MgZnSe2 in Pmc21 was studied in PET-MAD-S 1.6 (machine-learned potential), where its volume equals 24.5 Å³/atom.
Within r2SCAN+D3(BJ), a two-dimensional crystal of Hf₂SnSe₆ in P3̄1m (1 layer) is found to have a cleavage energy of 0.31 J/m2.
Within r2SCAN+SOC, neutral zirconium on the lanthanum site (ZrLa) in LaZrGe in P4/nmm (24-atom cell, from the pure elements) (remark: doubtful: it includes the strain energy of another functional's geometry) is found to have a formation energy of 0.60 eV.
Within HSE06@PBE, WO3 in P-421m is found to have a calculated widest gap near the Fermi level of 2.783 eV and a calculated gap between filled and empty levels of 2.783 eV. Measurements on WO3 (phase not stated) find a band gap of 2.8 eV (indirect, approximate).